Computed values

La4GeSbS2 (P2/m) by r2SCAN+rVV10 -> unscreened plasma energy of free electrons 3.13 eV, least unscreened plasma energy over polarisations 3.06 eV, lowest plasmon 11.44 eV, sunlight absorbed by an opaque piece 66 %, daylight through a 10 nm film 50 %, width of hyperbolic range 0.00 eV
Na2PdAuIn4 (Amm2) by r²SCAN -> volume 22.6 Å³/atom
V5Al3 (No. 139) by r²SCAN -> nearest neighbours (Al–Al) 2.61 Å, nearest neighbours (V–Al) 2.61 Å, nearest neighbours (V–V) 2.61 Å
CsSnBr3 (caesium tin bromide) (No. 127) by r2SCAN+rVV10 -> calculated band gap 0.65 eV
As2TeSe6 (No. 12) by r2SCAN+rVV10 -> field gradient Vzz (As) 2.14 ×10²¹ V/m², field gradient's asymmetry (As) 0.63, quadrupole coupling size (As) 16.1 MHz, highest NQR line (As) 8.55 MHz, field gradient Vzz (Te) 7.04 ×10²¹ V/m², field gradient's asymmetry (Te) 0.15
MnNi4Sn (No. 12) by r²SCAN -> net moment 0.00 μB/atom
Sr2La3Si7 (No. 189) by r²SCAN -> field gradient Vzz (Sr) -0.62 ×10²¹ V/m², field gradient's asymmetry (Sr) 0.00, quadrupole coupling size (Sr) 4.58 MHz, highest NQR line (Sr) 0.763 MHz, field gradient Vzz (La) 2.88 ×10²¹ V/m², field gradient's asymmetry (La) 0.08
MgSb2 (No. 71) by r2SCAN+rVV10 -> states at the Fermi level per eV per atom of its element (Sb 5s) 0.052, states at the Fermi level per eV per atom of its element (Sb 5p) 0.44
Sr17Ge6N14 (No. 2) by r²SCAN -> mean electron mass 0.22 m_e
MgPtCuAu (No. 47) by r²SCAN -> reflectance (450 nm) 55 %, reflectance (550 nm) 64 %, reflectance (633 nm) 64 %, reflectance (650 nm) 65 %
Ba8Au2P (No. 12) by r²SCAN -> log moment slope with log volume 0.73, hydrostatic bulk modulus 16.2 GPa
PbSn2Se3 (No. 164) by HSE -> calculated band gap with spin-orbit coupling 0.22 eV
Li3ScF6 (No. 165) by r²SCAN -> r2SCAN gap without the coupling 7.55 eV
Y3Mg3Pd2Ag (No. 189) by r²SCAN -> unscreened plasma energy of free electrons 3.67 eV, least unscreened plasma energy over polarisations 2.89 eV, lowest plasmon 11.21 eV, plasmonic quality −ε1/ε2 at 633 nm 0.59, sunlight absorbed by an opaque piece 34 %, daylight through a 10 nm film 32 %
K3PuBr7 (Cm) by r2SCAN+rVV10 -> nearest neighbours (Pu–Br) 2.76 Å, nearest neighbours (K–Br) 3.05 Å
Cs2US2Cl4 (No. 12) by r2SCAN+rVV10 -> electrons per atom (filled shells, Cs 5p) 6.0, band centre from the valence band top (filled shells, Cs 5p) -6.69 eV, electrons per atom (filled shells, U 6d) 2.9, electrons per atom (filled shells, U 5f) 2.7, band centre from the valence band top (filled shells, U 5f) -0.92 eV, electrons per atom (filled shells, S 3p) 4.3
Mg14CuSn (No. 187) by r²SCAN -> plasma frequency 5.18 eV, rms Fermi velocity 7.58 ×10⁵ m/s, resistivity times mean free path 14.7 ×10⁻¹⁶ Ω m², lowest plasma frequency 5.04 eV, highest plasma frequency 5.44 eV, resistivity times mean free path along best axis 13.7 ×10⁻¹⁶ Ω m²
CsKPoO3 (No. 164) by r²SCAN -> field gradient Vzz (Cs) 2.60 ×10²¹ V/m², field gradient's asymmetry (Cs) 0.00, quadrupole coupling size (Cs) 0.216 MHz, highest NQR line (Cs) 0.046 MHz, field gradient Vzz (Po) -63.4 ×10²¹ V/m², field gradient's asymmetry (Po) 0.00
Hg5Re2O10 (P21/c) by r2SCAN+rVV10 -> hole density of states mass 2.8 m_e, effective density of valence states at 300 K 1.2e+20 per cm³, distance to the next valence band 0.00 eV
LaZrNi2P2 (No. 164) by r²SCAN -> permittivity at 633 nm (ε1) 6.2, permittivity at 633 nm (ε2) 13
Ba2Pt4AuIn3 (No. 115) by r²SCAN -> states at the Fermi level 0.45 per eV per atom
Fr2AcAgCl6 (No. 225) by r2SCAN+rVV10 -> electrons per atom (filled shells, Ag 4d) 9.9, band centre from the valence band top (filled shells, Ag 4d) -1.53 eV, electrons per atom (filled shells, Ac 6d) 1.7, electrons per atom (filled shells, Ac 5f) 0.5, band centre from the valence band top (filled shells, Ac 5f) -2.21 eV, electrons per atom (filled shells, Cl 3p) 5.5
Sc2NiGe2 (No. 12) by r²SCAN -> mean Bader charge (Sc) 1.52 e, mean Bader charge (Ni) -0.70 e, mean Bader charge (Ge) -1.17 e
YTaGa (No. 129) by r²SCAN -> states at the Fermi level per eV per atom of its element (Y 4d) 0.32, states at the Fermi level per eV per atom of its element (Ta 5d) 0.51, states at the Fermi level per eV per atom of its element (Ga 4s) 0.006, states at the Fermi level per eV per atom of its element (Ga 4p) 0.19
V2ReSi (Ama2) by r²SCAN -> absorption of a small sphere in water (400 to 700 nm) 8.4 μm²/μm³, absorption of a small sphere in water (700 to 1350 nm) 3.2 μm²/μm³
Zr2VMn3 (No. 166) by r²SCAN -> quadrupole coupling size (V) 2.96 MHz, highest NQR line (V) 0.634 MHz, field gradient Vzz (Mn) -2.72 ×10²¹ V/m², field gradient's asymmetry (Mn) 0.51, quadrupole coupling size (Mn) 21.7 MHz, highest NQR line (Mn) 6.23 MHz
Ir2CuSn (No. 225) by r²SCAN -> electrons per atom (filled shells, Sn 5p) 2.7, band centre from the Fermi level (filled shells, Sn 5p) -4.97 eV
Mg2ScTa3N6 (No. 12) by r²SCAN -> unscreened plasma energy of free electrons 5.01 eV, least unscreened plasma energy over polarisations 3.39 eV, lowest plasmon 2.43 eV, width of clear window above plasmon 0.00 eV, plasmonic quality −ε1/ε2 at 633 nm 1.0, sunlight absorbed by an opaque piece 46 %
Sr2Ru3O10 (No. 2), ruthenium-99 Mössbauer spectra by r²SCAN -> mean isomer shift against Ru metal 0.14 mm/s
La2W2N5 (No. 123) by r²SCAN -> permittivity at 633 nm (ε1) 5.7, permittivity at 633 nm (ε2) 9.6
LaZnAl (Imma) by r²SCAN -> quadrupole coupling size (Zn) 4.52 MHz, highest NQR line (Zn) 1.22 MHz, field gradient Vzz (Al) 2.01 ×10²¹ V/m², field gradient's asymmetry (Al) 0.21, quadrupole coupling size (Al) 7.13 MHz, highest NQR line (Al) 2.12 MHz
RbYVCl6 (No. 163) by r2SCAN+U+rVV10 shifted to the HSE06 gap -> refractive index at long wavelengths 1.66, electronic permittivity 2.77, refractive index at 589 nm 1.69, birefringence at long wavelengths 0.020, birefringence at 589 nm 0.023, Abbe number 40